First-principles data

Co4ZnGa3(11-20) surface (R-3m, No. 166), t_film = 6.0 Å | HISS (remark: doubtful: the cells may be in different spin or electronic states, so their differences needn't come from the stated change) | net magnetic moment μ 0.9 μ_B/atom
Sr2OsRhO6 (R-3) | DFT-r2SCAN | net magnetic moment μ 0.3 μ_B/atom
MnNiF6 (R-3, No. 148) | LDA+U | net magnetic moment μ 0.6 μ_B/atom; vs observed: saturation moment per atom 0.569 μB (LiSbF6 type, 4.2 K, magnetization vs 1/H)
VReMoO8 (P3m1) | vdW-DF2 | net magnetic moment μ 0.2 μ_B/atom
U2N2Te(101) surface (I4/mmm, No. 139), t_film = 3.7 Å | PBEsol+SOC | net magnetic moment μ 0.6 μ_B/atom
Y2CoSi2(010) surface (C2/m, No. 12), t_film = 8.2 Å | DFT-r2SCAN | net magnetic moment μ 0.1 μ_B/atom
DyCuSb2 (P4/nmm, No. 129) | DFT-r2SCAN | net magnetic moment μ 1.2 μ_B/atom
Fe3Ga2(11-20) surface (R-3m, No. 166), t_film = 8.1 Å | DFT-PBEsol | net magnetic moment μ 1.3 μ_B/atom
LiCrBr4 (P2/m, No. 10), two-dimensional crystal, 2 monolayers | rVV10 | net magnetic moment μ 0.5 μ_B/atom
RuFeRhGa(110) surface (F-43m, No. 216), t_film = 6.3 Å | DFT-PBEsol | net magnetic moment μ 0.9 μ_B/atom
SrCaMg2Co2Ga4 (P4/mmm, No. 123) | HISS | net magnetic moment μ 0.2 μ_B/atom
Ca2Co3O5 (Cmmm, No. 65) | DFT-r2SCAN | net magnetic moment μ 0.6 μ_B/atom
Np2NSb(11-20) surface (R-3m, No. 166), t_film = 6.7 Å | DFT-PBEsol | net magnetic moment μ 2.0 μ_B/atom
Cu4MnHgGe2Te8 (Amm2) | DFT-HSE06 | net magnetic moment μ 0.3 μ_B/atom
GdYSc2O6 (Pmn2_1, No. 31) | DFT-PBEsol | net magnetic moment μ 0.7 μ_B/atom
Pu2O2S (P-3m1) | DFT-HSE06 | net magnetic moment μ 2.0 μ_B/atom
PdNi4, (110) thin film, thickness ≈ 9 Å, indexed as {100} in the underlying cubic cell | DFT-HSE06 (remark: doubtful: the run may have ended in a false, metastable or unconverged electronic or spin state) | net magnetic moment μ 0.8 μ_B/atom
CrWN2(11-20) surface (R3m, No. 160), t_film = 7.1 Å | DFT-HSE06 (remark: not the ground state) | net magnetic moment μ 0.9 μ_B/atom
MgCo5Ga4(110) surface (P4/mmm, No. 123), t_film = 6.1 Å | DFT-PBEsol | net magnetic moment μ 0.2 μ_B/atom
Cr4Fe5 (I4/mmm, No. 139) | OFR2 | net magnetic moment μ 1.1 μ_B/atom
LaCoBC(100) surface (P4/nmm, No. 129), t_film = 9.3 Å | DFT-r2SCAN | net magnetic moment μ 0.2 μ_B/atom
RuCoCu(10-10) surface (P-3m1, No. 164), t_film = 6.7 Å | DFT-HSE06 (remark: doubtful: the run may have ended in a false, metastable or unconverged electronic or spin state) | net magnetic moment μ 0.9 μ_B/atom
V2CdCl6 (C2/m, No. 12), two-dimensional crystal, 2 monolayers | r2SCAN+rVV10 (remark: not the ground state) | net magnetic moment μ 0.7 μ_B/atom
Fe2Co3Ga(10-10) surface (P-3m1, No. 164), t_film = 10.3 Å | DFT-PBEsol | net magnetic moment μ 1.6 μ_B/atom
Fe3Co2Pd (P4/mmm, No. 123) | PBEsol+SOC | net magnetic moment μ 2.0 μ_B/atom
Mn3Co2Te6 (R-3, No. 148) | WC | net magnetic moment μ 0.8 μ_B/atom
Fe4Co3, (001) thin film, thickness ≈ 10 Å, indexed as {100} in the underlying cubic cell, Ru substituted for the outermost Fe | DFT-PBEsol | net magnetic moment μ 1.9 μ_B/atom
Pd10CdNi (C2/m) | DFT (LDA) | net magnetic moment μ 0.2 μ_B/atom
CaCo2Sn2(100) surface (I4/mmm, No. 139), t_film = 8.3 Å | DFT-r2SCAN | net magnetic moment μ 0.6 μ_B/atom
V5MoFe4(110) surface (P4/mmm, No. 123), t_film = 8.2 Å | DFT-r2SCAN (remark: doubtful) | net magnetic moment μ 0.1 μ_B/atom
Mn3N(11-20) surface (P-6m2, No. 187), t_film = 3.8 Å | DFT-r2SCAN (remark: doubtful) | net magnetic moment μ 1.3 μ_B/atom
Pt2Ni (I4/mmm, No. 139) | DFT-HSE06 | net magnetic moment μ 0.6 μ_B/atom